Crystal & Space group & Case & Theory & HSE06 density-of-states hole mass m$_{dh}$ [m₀] \\
\hline
zinc silicon arsenide & I2$_1$2$_1$2$_1$ & carriers: holes & HSE06 with spin-orbit coupling where it matters, at 300 K & 0.38 \\